First-principles data

With HSE, we obtain for ordered Rb$_{2}$PdAs$_{0.5}$P$_{1.5}$ [Pm] (remark: doubtful: it includes the strain energy of another functional's geometry) a mixing enthalpy with respect to Cmcm Rb$_{2}$PdP$_{2}$ and Cmcm Rb$_{2}$PdAs$_{2}$ of 3.544 meV/atom.